First-principles data

orthorhombic SrLaAgSSe2 in Cmcm, As atom occupying a Se lattice site (As_Se), sublattice concentration 1/12
functional: r²SCAN
unit cell dimension a: 4.272 Å
lattice constant b: 13.67 Å
c-axis length: 10.88 Å
d_avg (doped site to nearest atom): 2.580 Å
per-atom volume change ΔV/V_0: -0.239 %

orthorhombic Pt6Ag2Zn in Fmmm
functional: HSE
DOS near E_F (about ±0.4 eV): 0.578 states/eV per atom

LaRhAl4Si2 in P4/mmm, In substituting for Al, 1 in 16
functional: GGA-PBEsol
DOS near E_F (about ±0.4 eV): 0.323 states/eV per atom

monoclinic ordered Sr0.75Ca0.25Al2 in Cm, Zr atom occupying a Sr lattice site (Zr_Sr) (next to 12 Al, 1 Ca and 3 Sr), sublattice concentration 1/9
functional: HSE
DOS near E_F (about ±0.4 eV): 0.420 states/eV per atom

(101)-oriented tetragonal Au2Cu3 surface in I4/mmm, 9.0 Å thick film
functional: AM05
remark: doubtful: it includes the strain energy of another functional's geometry
surface energy per unit area: 1.81 J m⁻²
experiment: Cu0.6Au0.4 (alloy): mean surface energy 0.93 J/m² (1123 K)

MoIr, thin (110)-oriented layer, ~10 Å slab cut parallel to {100} of the cubic parent structure, with Co occupying the outermost Ir sites
functional: HSEsol
remark: doubtful
maximum site-projected spin moment: 2.014 μ_B

monoclinic VB2F8 in C2/m
functional: rVV10
bulk elastic modulus: 18 GPa

LaZnF5 in C2/c, neutral Zn interstitial, 28-atom cell, from the pure elements
functional: GGA-PBEsol
formation energy E_f: 2.04 eV